Computed values

We ran r2SCAN meta-GGA on cubic Ta3ScC4 (space group Pm-3m) and found that its volumetric mass density is 11.72 g cm⁻³, its cohesive energy is 8.08 eV per atom and its N(E_F) is 0.25 per eV per atom.
We ran DFT (PBE) on hexagonal Al3Pd2La (space group P6/mmm) and found that its volumetric mass density is 6.35 g cm⁻³, its formation energy ΔE_cp relative to the most competing phases is -45 meV per atom, its cohesive energy is 4.50 eV per atom and its N(E_F) is 0.47 per eV per atom.
We ran DFT (PBE) on rhombohedral Be15Cu2Sc2 (space group R-3m) and found that its volumetric mass density is 3.12 g cm⁻³, its formation energy ΔE_cp relative to the most competing phases is 6 meV per atom, its cohesive energy is 3.92 eV per atom and its N(E_F) is 0.38 per eV per atom.
When cubic Ni3FeP2 (space group Pn-3m) is calculated with r2SCAN meta-GGA, the volumetric mass density is 7.07 g cm⁻³, the formation energy ΔE_cp relative to the most competing phases is 6 meV per atom, the cohesive energy is 4.70 eV per atom and the N(E_F) is 0.54 per eV per atom.
When tetragonal VMn2F6 (space group P42/mnm) is calculated with DFT (PBE), the volumetric mass density is 3.83 g cm⁻³ and the cohesive energy is 4.61 eV per atom.
When tetragonal PdRhMn (space group I4mm) is calculated with r2SCAN meta-GGA, the volumetric mass density is 10.32 g cm⁻³, the formation energy ΔE_cp relative to the most competing phases is 90 meV per atom, the cohesive energy is 4.54 eV per atom and the N(E_F) is 1.00 per eV per atom.
When tetragonal CuKF4 (space group I4/mcm) is calculated with r2SCAN meta-GGA, the volumetric mass density is 3.24 g cm⁻³, the formation energy ΔE_cp relative to the most competing phases is 23 meV per atom and the cohesive energy is 3.51 eV per atom.
When tetragonal Ni5Ti4Sb5 (space group I-4) is calculated with DFT (PBE), the volumetric mass density is 7.05 g cm⁻³, the formation energy ΔE_cp relative to the most competing phases is -101 meV per atom, the cohesive energy is 4.73 eV per atom and the N(E_F) is 0.42 per eV per atom.
We ran DFT (PBE) on ZrV2H4 (space group I41/a) and found that its volumetric mass density is 5.58 g cm⁻³, its formation energy ΔE_cp relative to the most competing phases is 18 meV per atom, its cohesive energy is 4.05 eV per atom and its N(E_F) is 0.55 per eV per atom.
When NaSrBi (space group P-62m) is calculated with r2SCAN+rVV10, the volumetric mass density is 5.36 g cm⁻³, the formation energy ΔE_cp relative to the most competing phases is -75 meV per atom and the cohesive energy is 2.79 eV per atom.
When Cs6FeMo2O10 (space group P-1) is calculated with r2SCAN+U, the volumetric mass density is 4.02 g cm⁻³ and the formation energy ΔE_cp relative to the most competing phases is 52 meV per atom.
We ran DFT (PBE) on hexagonal U5Ge3Si (space group P63/mcm) and found that its volumetric mass density is 12.94 g cm⁻³, its formation energy ΔE_cp relative to the most competing phases is 67 meV per atom, its cohesive energy is 5.44 eV per atom and its N(E_F) is 2.22 per eV per atom.
We ran r2SCAN+U+rVV10 on Sr2CrWO6 (space group I4/m) and found that its volumetric mass density is 6.69 g cm⁻³ and its formation energy ΔE_cp relative to the most competing phases is 72 meV per atom.
We ran r2SCAN+U on rhombohedral Ni2Cd3F12 (space group R3) and found that its volumetric mass density is 5.00 g cm⁻³ and its formation energy ΔE_cp relative to the most competing phases is 37 meV per atom.
When Mn5As2O12 (space group R-3) is calculated with r2SCAN meta-GGA, the volumetric mass density is 5.28 g cm⁻³, the formation energy ΔE_cp relative to the most competing phases is 40 meV per atom and the cohesive energy is 4.74 eV per atom.
Measurements on K2S (Fm-3m) find a cohesive energy of 2.89 eV per atom (heats of formation). Measurements on K2S (fluorite, Fm-3m) find a density of 1.81 g/cm³ (pycnometric). When K2S (space group P63/mmc) is calculated with r2SCAN meta-GGA, the volumetric mass density is 2.15 g cm⁻³, the formation energy ΔE_cp relative to the most competing phases is 61 meV per atom and the cohesive energy is 2.75 eV per atom.
We ran HSE06 hybrid DFT on tetragonal Eu2ON (space group P4/mmm) and found that its volumetric mass density is 8.59 g cm⁻³.
We ran r2SCAN meta-GGA on monoclinic Zn2BO4H (space group P21) and found that its volumetric mass density is 3.65 g cm⁻³, its formation energy ΔE_cp relative to the most competing phases is 9 meV per atom and its cohesive energy is 4.69 eV per atom.
When SrPbS2 (space group P4/mmm) is calculated with r2SCAN+rVV10, the volumetric mass density is 5.58 g cm⁻³, the formation energy ΔE_cp relative to the most competing phases is -3 meV per atom and the cohesive energy is 4.39 eV per atom.
In experiments on CuCr2O4 (I41/amd), the density is 5.4 g/cm³ (tetragonal spinel). When tetragonal spinel copper chromite is calculated with r2SCAN+U, the volumetric mass density is 5.40 g cm⁻³ and the formation energy ΔE_cp relative to the most competing phases is 15 meV per atom.
Measurements on Pd2Si (Fe2P type, P-62m) find a density of 9.589 g/cm³ (X-ray density). We ran r2SCAN meta-GGA on Pd2Si (space group Pnma) and found that its volumetric mass density is 9.39 g cm⁻³, its formation energy ΔE_cp relative to the most competing phases is -101 meV per atom, its cohesive energy is 4.97 eV per atom and its N(E_F) is 0.19 per eV per atom.
When orthorhombic Co3Li5O8 (space group F222) is calculated with r2SCAN+U, the volumetric mass density is 4.47 g cm⁻³ and the formation energy ΔE_cp relative to the most competing phases is 38 meV per atom.
We ran r2SCAN meta-GGA on hexagonal PtGdGe (space group P-6m2) and found that its volumetric mass density is 11.60 g cm⁻³, its formation energy ΔE_cp relative to the most competing phases is 41 meV per atom, its cohesive energy is 5.67 eV per atom and its N(E_F) is 0.49 per eV per atom.
When monoclinic Zn(OH)2·3H2O (space group Cc) is calculated with r2SCAN+rVV10, the volumetric mass density is 2.53 g cm⁻³, the formation energy ΔE_cp relative to the most competing phases is 17 meV per atom and the cohesive energy is 3.61 eV per atom.